DFT results

Q: What does HSE06 on r2SCAN+rVV10 geometries give for a 5-layer stack of MoS2 in AbA BcB CaC AcA BaB stacking (stacking sequence read from the bottom up, capital letters denote anions) (remark: not checked against measurements)?
A: The calculated electronic band gap is 1.46 eV.